Computed values

EuNi$_2$Si$_2$ [No. 139] / r²SCAN / volume-specific absorption cross-section σ$_{abs}$/V of a small sphere in H₂O (400–700 nm): 25 μm²/μm³ / volume-specific absorption cross-section σ$_{abs}$/V of a small sphere in H₂O (700–1350 nm): 6.7 μm²/μm³
Y$_3$Zn$_3$Zr$_2$ [No. 71] / r²SCAN / volume-specific absorption cross-section σ$_{abs}$/V of a small sphere in H₂O (400–700 nm): 15 μm²/μm³ / volume-specific absorption cross-section σ$_{abs}$/V of a small sphere in H₂O (700–1350 nm): 6.2 μm²/μm³
Al$_4$Ba$_3$Zn [No. 59] / r²SCAN / volume-specific absorption cross-section σ$_{abs}$/V of a small sphere in H₂O (400–700 nm): 17 μm²/μm³ / volume-specific absorption cross-section σ$_{abs}$/V of a small sphere in H₂O (700–1350 nm): 4.8 μm²/μm³
Al$_5$CuRh$_6$ [No. 65] / r²SCAN / volume-specific absorption cross-section σ$_{abs}$/V of a small sphere in H₂O (400–700 nm): 16 μm²/μm³ / volume-specific absorption cross-section σ$_{abs}$/V of a small sphere in H₂O (700–1350 nm): 6.0 μm²/μm³
Zr5Pt [Cm] / r²SCAN / volume-specific absorption cross-section σ$_{abs}$/V of a small sphere in H₂O (400–700 nm): 13 μm²/μm³ / volume-specific absorption cross-section σ$_{abs}$/V of a small sphere in H₂O (700–1350 nm): 4.2 μm²/μm³
MgRuY$_2$ [No. 123] / r²SCAN / volume-specific absorption cross-section σ$_{abs}$/V of a small sphere in H₂O (400–700 nm): 19 μm²/μm³ / volume-specific absorption cross-section σ$_{abs}$/V of a small sphere in H₂O (700–1350 nm): 6.6 μm²/μm³
CaMg$_2$ [No. 227] / r²SCAN / volume-specific absorption cross-section σ$_{abs}$/V of a small sphere in H₂O (400–700 nm): 34 μm²/μm³ / volume-specific absorption cross-section σ$_{abs}$/V of a small sphere in H₂O (700–1350 nm): 2.1 μm²/μm³
Al$_2$BCo$_2$La [No. 123] / r²SCAN / volume-specific absorption cross-section σ$_{abs}$/V of a small sphere in H₂O (400–700 nm): 15 μm²/μm³ / volume-specific absorption cross-section σ$_{abs}$/V of a small sphere in H₂O (700–1350 nm): 7.3 μm²/μm³